Calculated properties

Compound & Symmetry & Theory & Conduction-band effective mass [m0] \\
\hline
cubic barium zinc tungsten oxide Ba2ZnWO6 & #225 & DFT (r2SCAN) & 1.58 \\
Y2O2(CN2) & P63/mmc & DFT (r2SCAN) & 0.83 \\
RbBi2F7 & Cmm2 & DFT (r2SCAN) & 0.84 \\
tetragonal TlReO4 & - & r2SCAN+rVV10 & 1.35 \\
orthorhombic Bi2WO6 & #29 & DFT (r2SCAN) & 1.73 \\
tetragonal barium magnesium tin sulfide BaMgSnS4 & #82 & DFT (r2SCAN) & 0.86 \\
spinel Lu2MgSe4 & - & r2SCAN+rVV10 & 0.40 \\
monoclinic barium selenide BaSe2 & #15 & r2SCAN+rVV10 & 0.30 \\